DFT results

crystal & space group & system & theory & remark & principal ¹⁷⁷Hf hyperfine value (smallest in size) [MHz] & principal ¹⁷⁷Hf hyperfine value (middle in size) [MHz] & principal ¹⁷⁷Hf hyperfine value (largest in size) [MHz] \\
\hline
monoclinic HfO2 & P21/c & S on O's site next to Sn on Hf's site, charge +1, spin 1/2, on the O site with 3 Hf at a mean 2.08 Å, about C1 symmetry, nucleus: Hf with 6 O at 2.06 to 2.18 Å and 1 S at 2.48 Å, 2.48 Å from the atom with the most spin & HSE06 hybrid DFT & this charge is never the stable one; the isotropic part lacks core polarization & -9.26 & -10.1 & -11.6 \\
HfZrO4 & Pc & Al on Zr's site next to Sc on Hf's site, polar orthorhombic phase, Hf and Zr in alternate (001) planes, charge -1, spin 1/2, about C1 symmetry, nucleus: Hf with 7 O at 2.02 to 2.28 Å, 3.22 Å from the atom with the most spin & HSE06 hybrid DFT & this charge is never the stable one; the isotropic part lacks core polarization & -2.23 & -2.35 & -2.43 \\
beta-Si$_3$N$_4$ & P6$_3$/m, hexagonal & $\mathrm{O_{i}}$–$\mathrm{Hf_{Si}}$ center, charge -1, spin 1/2, about C1 symmetry, nucleus: Hf with 4 N at 1.99 to 2.08 Å and 1 O at 2.04 Å, part of the defect, 2.04 Å from the atom with the most spin & HSE06 hybrid DFT & this charge is never the stable one; the isotropic part lacks core polarization & -27.6 & -31.6 & -32.8 \\
bixbyite In$_2$O$_3$ & - & $\mathrm{O_{i}}$–$\mathrm{Hf_{In}}$ center, charge 0, spin 1/2, on the In site with 6 O at a mean 2.19 Å, about C1 symmetry, nucleus: Hf with 7 O at 2.01 to 2.21 Å, part of the defect, 2.01 Å from the atom with the most spin & HSE06 hybrid DFT & this charge is never the stable one; the isotropic part lacks core polarization & -22.1 & -22.3 & -24.1 \\
AlN & - & $\mathrm{Zr_{Al}}$–$\mathrm{Hf_{Al}}$ center, charge 0, spin 1, about Cs symmetry, nucleus: Hf with 5 N at 2.05 to 2.88 Å, part of the defect, 2.84 Å from the atom with the most spin & HSE06 hybrid DFT & hardly checked against measurements for such a metal; the ground state is unsure; the orbital term is left out, and may be large; the isotropic part lacks core polarization & 4.09 & 19.1 & 23.1 \\
A-La$_2$O$_3$ & - & $\mathrm{Sr_{La}}$–$\mathrm{Hf_{La}}$ center, charge +1, spin 1/2, about C1 symmetry, nucleus: Hf with 5 O at 2.01 to 2.12 Å, part of the defect, 3.1 Å from the atom with the most spin & HSE06 hybrid DFT & a lower, rearranged state exists; the isotropic part lacks core polarization & -11.2 & -11.7 & -12.8 \\
corundum (Al$_2$O$_3$) & - & $\mathrm{N_{O}}$–$\mathrm{Hf_{Al}}$ center, charge -1, spin 1/2, about C1 symmetry, nucleus: Hf with 1 N at 2.05 Å and 5 O at 2.06 to 2.21 Å, part of the defect and with the most spin & HSE06 hybrid DFT & hardly checked against measurements for such a metal; the orbital term is left out, and may be large; the isotropic part lacks core polarization & -42.2 & -51.5 & -105 \\